According to r2SCAN+rVV10, Cs5AuI4 (No. 87) has an EFG tensor eigenvalue V_zz for Au of -0.47 ×10²¹ V/m², an asymmetry parameter η of the Au EFG tensor of 0.00, an unsigned quadrupole coupling constant (QCC) of Au of 6.21 MHz and a highest pure quadrupole resonance frequency of gold of 3.10 MHz.
At the r2SCAN+rVV10 level, HgPuH2Cl8 (No. 2) shows an EFG tensor eigenvalue V_zz for Hg of 14.2 ×10²¹ V/m², an asymmetry parameter η of the Hg EFG tensor of 0.35, an unsigned quadrupole coupling constant (QCC) of Hg of 133 MHz and a highest pure quadrupole resonance frequency of mercury of 67.6 MHz.
At the r²SCAN level, CuAuZn4 (C2/m) shows an EFG tensor eigenvalue V_zz for Au of -3.05 ×10²¹ V/m² and an asymmetry parameter η of the Au EFG tensor of 0.67.
According to r²SCAN, V2PtC (No. 194) has an EFG tensor eigenvalue V_zz for Pt of -3.45 ×10²¹ V/m² and an asymmetry parameter η of the Pt EFG tensor of 0.00.
At the r²SCAN level, HfTaIr2 (P4/mmm) shows an EFG tensor eigenvalue V_zz for Hf of -8.38 ×10²¹ V/m², an unsigned quadrupole coupling constant (QCC) of Hf of 683 MHz, a highest pure quadrupole resonance frequency of hafnium of 146 MHz and an EFG tensor eigenvalue V_zz for Ta of 6.13 ×10²¹ V/m².
According to r²SCAN, K2Li2US4 (No. 12) has an EFG tensor eigenvalue V_zz for K of -0.63 ×10²¹ V/m², an asymmetry parameter η of the K EFG tensor of 0.31, an unsigned quadrupole coupling constant (QCC) of K of 0.922 MHz, a highest pure quadrupole resonance frequency of potassium of 0.468 MHz, an EFG tensor eigenvalue V_zz for Li of -0.037 ×10²¹ V/m² and an asymmetry parameter η of the Li EFG tensor of 0.55.
At the r²SCAN level, LaPt2Ga (No. 62) shows an EFG tensor eigenvalue V_zz for Pt of -22.9 ×10²¹ V/m² and an asymmetry parameter η of the Pt EFG tensor of 0.82.
At the r2SCAN+rVV10 level, RbNaIrCl6 (No. 149) shows an EFG tensor eigenvalue V_zz for Ir of 36.8 ×10²¹ V/m², an asymmetry parameter η of the Ir EFG tensor of 0.03, an unsigned quadrupole coupling constant (QCC) of Ir of 726 MHz and a highest pure quadrupole resonance frequency of iridium of 363 MHz.
According to r²SCAN, PdPt2Bi2 (R-3m) has an EFG tensor eigenvalue V_zz for Pt of -4.52 ×10²¹ V/m² and an asymmetry parameter η of the Pt EFG tensor of 0.00.
According to r²SCAN, La8NiAu2 (No. 12) has an EFG tensor eigenvalue V_zz for Au of 20.3 ×10²¹ V/m² and an asymmetry parameter η of the Au EFG tensor of 0.36.
At the r²SCAN level, Sc4NiRh2Au (No. 166) shows an EFG tensor eigenvalue V_zz for Au of -2.15 ×10²¹ V/m², an asymmetry parameter η of the Au EFG tensor of 0.00, an unsigned quadrupole coupling constant (QCC) of Au of 28.4 MHz and a highest pure quadrupole resonance frequency of gold of 14.2 MHz.
At the r²SCAN level, BaCaAg2Au2 (No. 164) shows an EFG tensor eigenvalue V_zz for Au of 18.0 ×10²¹ V/m² and an asymmetry parameter η of the Au EFG tensor of 0.00.